TPSS gives C1 Sn1 Y1 Zr1 (#186) a ΔH<sub>f</sub> of -0.83 eV per atom.
r2SCAN+D3(BJ) predicts that ordered GaI<sub>0.5</sub>Cl<sub>0.5</sub>Br<sub>2</sub> (#1) (remark: without LO-TO splitting) has an ω<sub>max</sub>(Γ) of 263 cm^-1.
PET-OMat-S (machine-learned potential) predicts that In2 N1 Ti6 (#164) (remark: doubtful: the cell is unstable against strain in DFT) has a bulk modulus K of 115 GPa.
M06-SX predicts that Al1 As1 Ga2 O7 (#8) (on the lattice of AlGa2PO7) has a theoretical band gap of 5.96 eV.